Calculated properties

When electron carriers in Bi3CaO6 in R-3 is calculated with HSE06 + spin-orbit coupling, the Seebeck coefficient at 900 K and a carrier concentration of 1e+18 cm⁻³ is 19 uV/K, the Seebeck coefficient at 900 K and a carrier concentration of 1e+19 cm⁻³ is 19 uV/K, the Seebeck coefficient at 900 K and a carrier concentration of 1e+20 cm⁻³ is 20 uV/K and the Seebeck coefficient at 900 K and a carrier concentration of 1e+21 cm⁻³ is 33 uV/K.